Calculated properties

Calculations on Ru_Al at the Σ11 (113)[11̄0] STGB in L1₂ Al₃Sc (boundary loaded with 0.9 solute atoms per nm²) with r2SCAN (remark: not checked against measurements; the solute's site lies off the boundary plane) yield a segregation energy at the most favorable site relative to the corresponding bulk Al₃Sc site, negative if segregating of 0.08 eV.